- hexagonal ScRuGe (P-62m), crystal structure from r2SCAN: PBEsol + Boltzmann transport with a constant relaxation time (remark: the same calculation in r2SCAN missed its lab check on Hall coefficients for a constant mean free path; the mean Hall coefficient's sign depends on the scattering that is assumed; so anisotropic that a polycrystal's value can lie far from the mean; numerically unsure, as it hardly conducts in one direction) ordinary low-field Hall coefficient R_H for B ∥ a at 295 K (negative for electrons) 4.07 ×10⁻¹⁰ m³/C, ordinary part of the weak-field Hall coefficient at 295 K for H//c (R_H < 0 if electron-like) 51.4 ×10⁻¹⁰ m³/C, orientation-averaged normal Hall coefficient at 295 K (low field, negative for n-type conduction) 19.9 ×10⁻¹⁰ m³/C
- gaseous Rh(NMe2)3, name: tris(dimethylamido)rhodium: ωB97X-D3(BJ) zero-point energy 6.713 eV
- N on O's site in a stack of orthorhombic Hf0.5Zr0.5O2 between TiN(111) electrodes with 5.6 more O per nm², 4.0 Å from the electrode's outer plane at interface 1, in the orthorhombic Hf0.5Zr0.5O2, at a site bonded to 2 Hf + 1 Zr, 6.3×10¹³ per cm²: HSE06 hybrid DFT (remark: one site in one model; run without spin) Bader electrons gained by the electrode from the defect -0.43, length of the shortest bond formed by the N atom, with Hf 2.01 Å, charge state of the N atom by Bader charge partitioning -1.72 e
- chlorine interstitial in the subsurface region of Rh(100), 1.7 Cl atoms/nm², lowest-energy site 2.15–4.3 Å below the surface: rev-vdW-DF2 (remark: a host atom moved far off its site) Cl height above the topmost atoms of the clean surface -2.57 Å, shortest Cl–Rh distance 2.18 Å, net Bader charge of Cl -0.33 e